[r2SCAN] melilite-type Ca₂Al₂GeO₇: K0 = 105 GPa
[r2SCAN] orthorhombic CsIrTaO₆ (Imma), (011) facet: surface formation energy = 0.86 J/m2
[r2SCAN+rVV10] AlSb3O6 (P21): average volume per atom = 15.7 A^3/atom
[r2SCAN] α-copper gallium oxide, temperature: 300: phonon thermal conductivity along the c axis at room temperature from r2SCAN Boltzmann transport calculations = 41.99 W m⁻¹ K⁻¹
[r2SCAN with the gap of HSE06, with independent particles] galena (lead sulfide) (Fm-3m), gap: HSE06, wavelength: 365, period: 50, width: 15, height: 150: film refractive index at 365 nm = 4.65, optical constant k of the film at 365 nm = 3.22
[r2SCAN] tetragonal Ag₂BeGeTe₄ (I-4): crystallographic density Dx = 5.84 g/cm³, formation energy ΔEcp relative to the most competing phases = -6 meV atom⁻¹, cohesive energy (E_coh) = 3.00 eV atom⁻¹
[r2SCAN] tetragonal Ca₂GeN₂ (P4₂/mbc): magnetic moment per atom = 0.00 μ_B/atom
[r2SCAN] tetragonal ZnGa₂SnAs₄ (I-4), (114) facet: surface formation energy = 0.80 J/m2